{"compound": "IrCoBiO6", "space_group": "P42nm", "method": "r²SCAN+U", "in-plane (ab) hole effective mass [m₀]": 4.9, "hole effective mass along the c axis [m₀]": 44}
{"compound": "C7H9Cl4Hg2NO", "space_group": "P-1", "method": "r²SCAN+rVV10", "m* of holes at 17° from the a-axis [m₀]": 7.1, "hole mass along an axis tilted 11° from [11−1] [m₀]": 13, "hole mass along an axis tilted 13° from [011] [m₀]": 24}
{"compound": "TlKGeSeS2", "space_group": "P-1", "method": "r²SCAN+rVV10", "m* of holes at 11° from the a-axis [m₀]": 0.58, "hole effective mass m_h* at 25° from [010] [m₀]": 1.8, "hole effective mass m_h* at 18° from the (001) normal [m₀]": 3.3}
{"compound": "C2H3N5O2", "space_group": "P21/c", "method": "r²SCAN+rVV10", "effective mass of holes at 4° to the c-axis [m₀]": 16, "hole eff. mass (b direction) [m₀]": 22, "hole effective mass at 4° from the normal to the bc plane [m₀]": 40}
{"compound": "VTlRb2I6", "space_group": "R-3", "method": "r²SCAN+U+rVV10", "in-plane (ab) hole effective mass [m₀]": 3.5, "hole effective mass along the c axis [m₀]": 3.0}
{"compound": "BiCO3F", "space_group": "P-62m", "method": "r2SCAN", "in-plane (ab) hole effective mass [m₀]": 40, "hole effective mass along the c axis [m₀]": 1.3}
{"compound": "AgKO", "space_group": "I4/mmm", "method": "r2SCAN", "in-plane (ab) hole effective mass [m₀]": 14, "hole effective mass along the c axis [m₀]": 1.9}
{"compound": "VSn2Sr3O9", "space_group": "C2/m", "method": "r²SCAN+U", "hole eff. mass (b direction) [m₀]": 6.5, "hole mass along an axis tilted 12° from [10−1] [m₀]": 16, "hole mass along an axis tilted 7° from [101] [m₀]": 40}